Calculated properties

1. orthorhombic BaGeO3, Ni at an interstitial site (Ni_{i}): the study of a defect (r2SCAN, against HSE06's band edges) ΔE_f of the defect at midgap under optimal growth conditions for its formation 1.25 eV, energy to form the interstitial from its elemental reservoir at a mid-gap Fermi level 1.25 eV
2. Mg2SeS [P-4m2], interstitial Pd: the study of a defect (r2SCAN, against HSE06's band edges) ΔE_f of the defect at midgap under optimal growth conditions for its formation 1.17 eV
3. cubic SrTiO3, Ni at an interstitial site (Ni_{i}): the study of a defect (r2SCAN, against HSE06's band edges, with one trapped carrier's self-interaction removed) ΔE_f of the defect at midgap under optimal growth conditions for its formation 1.38 eV, energy to form the interstitial from its elemental reservoir at a mid-gap Fermi level 1.38 eV
4. Ag2CdGeS4 [Pna2_1], S-site P (PS): the study of a defect (r2SCAN, against HSE06's band edges) ΔE_f of the defect at midgap under optimal growth conditions for its formation 1.11 eV
5. Hf2ON2 [P1], interstitial P: the study of a defect (r2SCAN, against HSE06's band edges) ΔE_f of the defect at midgap under optimal growth conditions for its formation 2.34 eV, energy to form the interstitial from its elemental reservoir at a mid-gap Fermi level 2.31 eV
6. Bi3O2Se3 [I4/mmm], N at an interstitial site (N_{i}): the study of a defect (r2SCAN+rVV10, against HSE06's band edges) ΔE_f of the defect at midgap under optimal growth conditions for its formation 3.68 eV, energy to form the interstitial from its elemental reservoir at a mid-gap Fermi level 2.65 eV
7. lanthanum tin oxide (La3SnO6) [R-3], Sn-site Sb (SbSn): the study of a defect (r2SCAN, against HSE06's band edges) ΔE_f of the defect at midgap under optimal growth conditions for its formation 0.52 eV
8. Aurivillius-phase SrBi2Ta2O9 [Cmc2_1], Bi-site Ca (CaBi): the study of a defect (r2SCAN, against HSE06's band edges) ΔE_f of the defect at midgap under optimal growth conditions for its formation 0.64 eV
9. baddeleyite-type HfO2, Mn at an interstitial site (Mn_{i}): the study of a defect (r2SCAN, against HSE06's band edges) ΔE_f of the defect at midgap under optimal growth conditions for its formation 1.41 eV, energy to form the interstitial from its elemental reservoir at a mid-gap Fermi level 1.41 eV
10. Bi2GeS4 [R-3m], interstitial Co: the study of a defect (r2SCAN+rVV10, against HSE06's band edges) ΔE_f of the defect at midgap under optimal growth conditions for its formation 1.10 eV, energy to form the interstitial from its elemental reservoir at a mid-gap Fermi level 0.23 eV
11. silver mercury indium sulfide (AgHg2InS4) [Cm], In-site Zn (ZnIn): the study of a defect (r2SCAN+rVV10, against HSE06's band edges) ΔE_f of the defect at midgap under optimal growth conditions for its formation 0.46 eV
12. Ag3SbS4 [Pmn2_1], Ag-site Pd (PdAg): the study of a defect (r2SCAN, against HSE06's band edges) ΔE_f of the defect at midgap under optimal growth conditions for its formation 1.40 eV
13. AuO [C2/m], interstitial H: the study of a defect (r2SCAN+rVV10, against HSE06's band edges) ΔE_f of the defect at midgap under optimal growth conditions for its formation 1.60 eV
14. AgBS2 [I-42d], Sb on S's site: the study of a defect (r2SCAN, against HSE06's band edges) ΔE_f of the defect at midgap under optimal growth conditions for its formation 2.37 eV
15. Cu10Hg3Zn2Sn5S20 [C2], Ni on Cu's site: the study of a defect (r2SCAN, against HSE06's band edges) ΔE_f of the defect at midgap under optimal growth conditions for its formation 0.80 eV
16. thoreaulite (SnTa2O6), Li at an interstitial site (Li_{i}): the study of a defect (r2SCAN, against HSE06's band edges, with one trapped carrier's self-interaction removed) ΔE_f of the defect at midgap under optimal growth conditions for its formation 1.07 eV, energy to form the interstitial from its elemental reservoir at a mid-gap Fermi level -1.31 eV